DFT results

Compound; Symmetry; Functional; Result
BaMg4Ag2Zn; No. 166; r²SCAN; enthalpy of formation -0.11 eV per atom
Y3Pd2Ga9; No. 71; r²SCAN; mean atomic volume 18.0 Å3/atom
Pd5PtCu6; Cmmm; r²SCAN; "occupation n_4d per Pd atom 9.5; Pd 4d-band center vs. E_F (occupied states) -2.38 eV; occupation n_5d per Pt atom 9.2; Pt 5d-band center vs. E_F (occupied states) -2.71 eV; occupation n_3d per Cu atom 9.7; Cu 3d-band center vs. E_F (occupied states) -2.00 eV"
BaMgSi; No. 62; r2SCAN shifted to the HSE06 gap; "calculated E_onset − E_g 0.05 eV; direct optical absorption onset E_onset at 10 μm⁻¹ 1.19 eV; optical absorption coefficient for vertical transitions at a wavelength of 589 nm 48 per μm; ideal solar cell efficiency for a 0.5 μm thick absorber with direct absorption only 7.5 %"
lithium molybdate(IV) (Li2MoO3); No. 12; r2SCAN+U; "average partial charge on lithium by Bader partitioning 0.90 e; average partial charge on molybdenum by Bader partitioning 2.25 e; average partial charge on oxygen by Bader partitioning -1.35 e"
C5H13NO7; No. 4; r2SCAN+rVV10; "mean Bader basin volume V_Bader of C 6.2 Å^3; mean Bader basin volume V_Bader of H 3.5 Å^3; mean Bader basin volume V_Bader of O 16.4 Å^3; mean Bader basin volume V_Bader of N 13.2 Å^3"
Pb2MgWO6; Fm-3m; r²SCAN; enthalpy of formation -2.08 eV per atom
Mo3FeB3; No. 63; r²SCAN; "relative change in magnetic moment per unit volumetric strain, (dM/M)/(dV/V) 2.89; bulk modulus B 299 GPa"